Simulation summary

formula, case, functional, F_restoring on SiH at t = 7.12 fs [eV/Å], F_restoring on SiH at t = 14.88 fs [eV/Å], F_restoring on SiH at t = 24.45 fs [eV/Å], F_restoring on SiH at t = 36.15 fs [eV/Å], F_restoring on SiH at t = 52.06 fs [eV/Å], F_restoring on SiH at t = 75.76 fs [eV/Å]
"initially bare Si(111), with adatoms and rest atoms (2×2), then modified (added H: 2.6 per nm²)", "recoil ejection of SiH from the surface, 8.937 eV of recoil energy imparted along the outward normal to the entire SiH moiety, attached via 3 Si–Si bonds with its Si lying 2.86 Å beneath the topmost atom, 1.54 nm² simulation cell, 0 K, single run", r2SCAN molecular dynamics, 3.55, 5.09, 3.91, 1.99, 1.46, 0.73